triclinic LaCuW2O8 (space group P-1, #2) was studied in r2SCAN, where its net magnetic moment equals 0.00 μB/atom.
delta-magnesium borohydride was studied in r²SCAN+rVV10, where its net magnetic moment equals 0.00 μB/atom.
Os3Sb2As4 (space group P21) was studied in r2SCAN, where its net magnetic moment equals 0.00 μB/atom.
Within r2SCAN, tetragonal Sr3Mn2Ni4As6 (space group I4/mmm, #139) is found to have a net magnetic moment of 0.00 μB/atom.